DFT results

Formula & Space group & System & Theory & Computed band-gap energy [eV] & expt. \\
\hline
tellurium & P3121 & uniaxially strained by +1% along [0001] & QSGW & 1.1 & unstrained Te (P3121): band gap = 0.34 eV (300 K) \\
La2 O1 & P63mc & - & WC & 0.0 & - \\
YV2Ga2 & I4/mmm & at 15 GPa & WC & 0.0 & - \\
As4 Ga5 P1 & I-4 & at the lattice parameters of In5PAs4 & HSE06 hybrid DFT & 0.0 & unstrained GaP0.2As0.8 (alloy, F-43m): band gap = 1.65 eV (300 K, direct, electroreflectance) \\
Mo1 Sb4 V1 & Cm & - & GGA-PBEsol & 0.0 & - \\
Al2 In3 N1 P4 & R3m & - & DFT-LDA & 0.0 & - \\
MgBe2SeS2 & Cc & - & PBE0-1/3+SOC & 5.0 & - \\
Ge2 Si1 & I41/amd & - & r2SCAN meta-GGA & 0.7 & - \\
B1 Ir2 & P63/mmc & - & HSE06 hybrid DFT & 0.0 & - \\
P1 S1 & C2/c & under 4 GPa & HSE06+D3 & 2.4 & - \\
Al1 Cu1 S1 Se1 & Cc & - & HSE06 hybrid DFT & 2.7 & - \\
Be4 Se1 Te3 & Amm2 & +2% equibiaxial strain in (010) & HSE06 hybrid DFT & 2.5 & - \\
fcc palladium & - & ε = +1.6% along [111], all other strain components zero & r²SCAN-L & 0.0 & unstrained Pd (Fm-3m): band gap = 0 eV (a metal, no gap) \\
Ba2 Cu1 & Amm2 & - & r2SCAN meta-GGA & 0.0 & - \\
Al1 Ga1 N2 & R3m & +2% equibiaxial strain in (10-10) & RS-DDH+SOC & 3.9 & - \\
HfTiZr2S2Se6 & P1 & - & r²SCAN+D3(BJ) & 0.4 & - \\